Computed values

orthorhombic PdPS (palladium phosphide sulfide) (Pbcn) | the study of doping limits (r2SCAN+rVV10, against HSE06's band edges) | n-type doping limit below the conduction-band bottom: -0.48 eV | p-type doping limit above the valence-band top: -0.16 eV | lower doping limit: -0.48 eV